First-principles data

According to r2SCAN+rVV10, wurtzite AlN with Y on 16.7% of the cation sites, with the dopants filling whole columns along c (stress-free, Al40Y8N48 cell, single domain) (remark: this method missed its lab check) has a d33 piezoelectric coefficient of 7.4 pm/V, a d31 piezoelectric coefficient of -3.2 pm/V, a d15 piezoelectric coefficient of -3.9 pm/V and an effective piezoelectric coefficient d33,f of a clamped film along c of 5.22 pm/V.

According to GGA-PBEsol, gallium- and yttrium-codoped wurtzite AlN, with 12.5% and 12.5% of cation sites occupied, respectively (zero stress, single Al36Ga6Y6N48 SQS, monodomain state) (remark: the same calculation in r2SCAN+rVV10 missed its lab check) has a d33 piezoelectric coefficient of 9.4 pm/V, a d31 piezoelectric coefficient of -4.1 pm/V, a d15 piezoelectric coefficient of -4.6 pm/V and an effective piezoelectric coefficient d33,f of a clamped film along c of 6.09 pm/V.

According to r²SCAN, Lu-doped wurtzite AlN with Lu on 50% of cation sites (zero stress, single Al24Lu24N48 SQS, monodomain state) (remark: the same calculation in r2SCAN+rVV10 missed its lab check) has a d33 piezoelectric coefficient of 37.2 pm/V, a d31 piezoelectric coefficient of -15.1 pm/V, a d15 piezoelectric coefficient of -1.5 pm/V and an effective piezoelectric coefficient d33,f of a clamped film along c of 15.26 pm/V.

According to HSE, polar orthorhombic ZrO2 (space group Pca2_1) with 6.25% of the cations replaced by La and 3.12% of the anions replaced by H (at zero stress, single quasirandom Zr30La2O62H2 supercell without domain walls, tensor axes: 1 long axis, 3 along P (P = 0 in fluorite)) (remark: not checked against measurements) has a d33 piezoelectric coefficient of -1.8 pm/V, a d31 piezoelectric coefficient of -4.9 pm/V, a d32 piezoelectric coefficient of -2.3 pm/V, a d15 piezoelectric coefficient of -4.8 pm/V, a d24 piezoelectric coefficient of 6.4 pm/V and an effective piezoelectric coefficient d33,f of a clamped film along c of -3.84 pm/V.

At the HSE level, wurtzite GaN with Zn on 16.7% of the cation sites and Zr on 16.7% of the cation sites (stress-free, one quasi-random Ga32Zn8Zr8N48 cell, single domain) (remark: the same calculation in r2SCAN+rVV10 missed its lab check) shows a d33 piezoelectric coefficient of 9.4 pm/V, a d31 piezoelectric coefficient of -3.6 pm/V, a d15 piezoelectric coefficient of -3.2 pm/V and an effective piezoelectric coefficient d33,f of a clamped film along c of 6.38 pm/V.

At the LDA level, magnesium- and hafnium-codoped wurtzite Al0.75Sc0.25N, with 8.33% and 8.33% of cation sites occupied, respectively (zero stress, single Al28Sc12Hf4Mg4N48 SQS, monodomain state) (remark: the same calculation in r2SCAN+rVV10 missed its lab check) shows a d33 piezoelectric coefficient of 49.5 pm/V, a d31 piezoelectric coefficient of -17.4 pm/V, a d15 piezoelectric coefficient of -2.5 pm/V and an effective piezoelectric coefficient d33,f of a clamped film along c of 19.43 pm/V.

At the LDA level, polar orthorhombic ZrO2 (space group 29) with cation-site K at 6.25% and compensating O vacancies on 4.69% of the O sublattice (at zero stress, single quasirandom Zr30K2O61 supercell without domain walls, tensor axes: 1 long axis, 3 along P (P = 0 in fluorite)) (remark: not checked against measurements; a more distorted form of the stress-free polar phase is lower) shows a d33 piezoelectric coefficient of -3.5 pm/V, a d31 piezoelectric coefficient of 0.6 pm/V, a d32 piezoelectric coefficient of -5.0 pm/V, a d15 piezoelectric coefficient of -1.5 pm/V, a d24 piezoelectric coefficient of 6.7 pm/V and an effective piezoelectric coefficient d33,f of a clamped film along c of -4.99 pm/V.

At the HSE level, polar orthorhombic (Pca21) Hf0.5Zr0.5O2 with Ge on 3.12% of the cation sites and uncompensated vacancies on 3.12% of the O sites (stress-free, one quasi-random Zr16Hf15GeO62 cell, single domain, axis 1 the long one and 3 along the polarization as counted from fluorite) (remark: not checked against measurements) shows a d33 piezoelectric coefficient of -1.6 pm/V, a d31 piezoelectric coefficient of -4.0 pm/V, a d32 piezoelectric coefficient of -2.6 pm/V, a d15 piezoelectric coefficient of -3.7 pm/V, a d24 piezoelectric coefficient of 6.6 pm/V and an effective piezoelectric coefficient d33,f of a clamped film along c of -3.50 pm/V.

According to r2SCAN+rVV10, Y–Ce co-doped polar o-phase Hf0.5Zr0.5O2 (Pca2_1) with Y on 6.25% and Ce on 3.12% of cation sites, compensated by vacancies on 1.56% of O sites (at zero stress, single quasirandom Zr15Hf14Y2CeO63 supercell without domain walls, tensor axes: 1 long axis, 3 along P (P = 0 in fluorite)) (remark: not checked against measurements) has a d33 piezoelectric coefficient of -2.4 pm/V, a d31 piezoelectric coefficient of -1.3 pm/V, a d32 piezoelectric coefficient of -2.9 pm/V, a d15 piezoelectric coefficient of -1.6 pm/V, a d24 piezoelectric coefficient of 7.8 pm/V and an effective piezoelectric coefficient d33,f of a clamped film along c of -3.76 pm/V.

According to r²SCAN, Al-doped polar orthorhombic (Pca2_1) ZrO2 with Al on 6.25% of cation sites, compensating vacancies on 1.56% and uncompensated vacancies on 3.12% of the O sites (at zero stress, single quasirandom Zr30Al2O61 supercell without domain walls, tensor axes: 1 long axis, 3 along P (P = 0 in fluorite)) (remark: not checked against measurements) has a d33 piezoelectric coefficient of -1.7 pm/V, a d31 piezoelectric coefficient of -1.0 pm/V, a d32 piezoelectric coefficient of -2.3 pm/V, a d15 piezoelectric coefficient of -1.9 pm/V, a d24 piezoelectric coefficient of 15.6 pm/V and an effective piezoelectric coefficient d33,f of a clamped film along c of -2.74 pm/V.

At the LDA level, wurtzite Al0.75Sc0.25N with Zn on 2.08% of the cation sites and Si on 2.08% of the cation sites (stress-free, one quasi-random Al34Sc12SiZnN48 cell, single domain) (remark: the same calculation in r2SCAN+rVV10 missed its lab check) shows a d33 piezoelectric coefficient of 17.4 pm/V, a d31 piezoelectric coefficient of -6.5 pm/V, a d15 piezoelectric coefficient of -3.1 pm/V and an effective piezoelectric coefficient d33,f of a clamped film along c of 9.96 pm/V.

According to r2SCAN+rVV10, Pca2₁ HfO2 with 6.25% Si on the cation sites (at zero stress, single quasirandom Hf30Si2O64 supercell without domain walls, tensor axes: 1 long axis, 3 along P (P = 0 in fluorite)) (remark: not checked against measurements; uncertain, as one strain is very soft) has a d33 piezoelectric coefficient of -3.2 pm/V, a d31 piezoelectric coefficient of -7.0 pm/V, a d32 piezoelectric coefficient of -0.6 pm/V, a d15 piezoelectric coefficient of -12.0 pm/V and a d24 piezoelectric coefficient of 8.4 pm/V.